At the DFT (r2SCAN) level, α-Ga2O3 (R-3c) with Nb on 1.56% of the Ga sites (6.5×10²⁰ cm⁻³) (periodic array of neutral dopants, at the undoped r2SCAN lattice, no spin-orbit coupling) (remark: not checked against measurements; dopant states pin the Fermi level, so the carrier count is an estimate) shows a mean energy of the lowest minority-spin Nb d level in the conduction band (above the valence band edge) of 5.47 eV, a bottom of the lowest minority-spin Nb d level in the conduction band (above the valence band edge) of 5.40 eV, a top of the lowest minority-spin Nb d level in the conduction band (above the valence band edge) of 5.60 eV, a filling of the lowest minority-spin Nb d level in the conduction band of 0.0 % and a share on Nb of the lowest minority-spin Nb d level in the conduction band of 70 %.